[r2SCAN] Hf2B3 (space group Cmcm), interstitial Ni: change of the cell's net moment with one Ni atom added = 0.00 μB
[r2SCAN] Sc8C4N (space group R-3m), interstitial Ni: change of the cell's net moment with one Ni atom added = -3.79 μB
[r2SCAN] WCo7 (space group #187), Ni_i defect: change of the cell's net moment with one Ni atom added = 9.09 μB